DFT results

Mg/Zr co-substituted wurtzite AlN with cation-site fractions of 8.33% Mg and 8.33% Zr (film orientation (0001), -3% biaxial strain, single quasi-random Al40Mg4Zr4N48 supercell, mono-domain) was studied in r2SCAN (remark: the same calculation in r2SCAN+rVV10 missed its lab check), where its piezoelectric constant d33,f of a clamped film (along its normal) equals 3.25 pm/V.
Pca2₁ ZrO2 with 3.12% Ba on cation sites, compensated by vacancies on 1.56% of O sites ((111)-oriented film, ε = -3% (biaxial), one Zr31BaO63 special quasirandom structure, monodomain, x1 along the long cell axis, x3 along P referenced to fluorite) was studied in LDA (remark: not checked against measurements), where its piezoelectric constant d33,f of a clamped film (along its normal) equals -4.92 pm/V.
Within r2SCAN+rVV10, w-GaN:Gd with Gd at 16.7% of cation sites (film orientation (0001), +2% biaxial strain, single quasi-random Ga40Gd8N48 supercell, mono-domain) (remark: this method missed its lab check) is found to have a piezoelectric constant d33,f of a clamped film (along its normal) of 5.97 pm/V.
polar orthorhombic (Pca21) ZrO2 with Si on 6.25% of the cation sites (stress-free, one quasi-random Zr30Si2O64 cell, single domain, axis 1 the long one and 3 along the polarization as counted from fluorite) was studied in LDA (remark: not checked against measurements), where its piezoelectric constant d33,f of a clamped film (along c) equals -4.39 pm/V.
Within PBEsol, w-AlN:B with B at 16.7% of cation sites (film orientation (0001), -1% biaxial strain, single quasi-random Al40B8N48 supercell, mono-domain) (remark: the same calculation in r2SCAN+rVV10 missed its lab check; functionals disagree widely) is found to have a piezoelectric constant d33,f of a clamped film (along its normal) of 2.62 pm/V.
Within PBEsol, w-ZnO:Ca with Ca at 41.7% of cation sites (cell and ions relaxed to zero stress, one Zn28Ca20O48 SQS cell, single ferroelectric domain) (remark: the same calculation in r2SCAN+rVV10 missed its lab check) is found to have a piezoelectric constant d33,f of a clamped film (along c) of 22.91 pm/V.
Pca2₁ HfO2 with 3.12% Ca on cation sites, compensated by vacancies on 1.56% of O sites ((001)-oriented film, ε = 0% (biaxial), one Hf31CaO63 special quasirandom structure, monodomain, x1 along the long cell axis, x3 along P referenced to fluorite) was studied in PBEsol (remark: not checked against measurements), where its piezoelectric constant d33,f of a clamped film (along its normal) equals -3.21 pm/V.
polar orthorhombic (Pca21) ZrO2 with Sr on 3.12% of the cation sites and compensating vacancies on 1.56% of the O sites ((001) film at +2% biaxial strain, one quasi-random Zr31SrO63 cell, single domain, axis 1 the long one and 3 along the polarization as counted from fluorite) was studied in r2SCAN+rVV10 (remark: not checked against measurements), where its piezoelectric constant d33,f of a clamped film (along its normal) equals -6.65 pm/V.
Within r2SCAN, Hf0.5Zr0.5O2 in the polar orthorhombic phase (space group Pca2_1, No. 29) with uncompensated V_O on 3.12% of O sites ((001)-oriented film, ε = 0% (biaxial), one Hf16Zr16O62 special quasirandom structure, monodomain, x1 along the long cell axis, x3 along P referenced to fluorite) (remark: not checked against measurements) is found to have a piezoelectric constant d33,f of a clamped film (along its normal) of -4.61 pm/V.
Pca2₁ HfO2 with 6.25% Y on cation sites, compensated by vacancies on 1.56% of O sites ((001)-oriented film, ε = +3% (biaxial), one Hf30Y2O63 special quasirandom structure, monodomain, x1 along the long cell axis, x3 along P referenced to fluorite) was studied in r2SCAN+rVV10 (remark: not checked against measurements), where its piezoelectric constant d33,f of a clamped film (along its normal) equals -8.26 pm/V.
Within r2SCAN+rVV10, w-ZnO:Be with Be at 25% of cation sites (film orientation (0001), -1% biaxial strain, single quasi-random Zn36Be12O48 supercell, mono-domain) (remark: this method missed its lab check) is found to have a piezoelectric constant d33,f of a clamped film (along its normal) of 3.39 pm/V.
polar orthorhombic (Pca21) ZrO2 with Gd on 12.5% of the cation sites and Nb on 12.5% of the cation sites (stress-free, one quasi-random Zr24Gd4Nb4O64 cell, single domain, axis 1 the long one and 3 along the polarization as counted from fluorite) was studied in PBEsol (remark: not checked against measurements), where its piezoelectric constant d33,f of a clamped film (along c) equals -6.43 pm/V.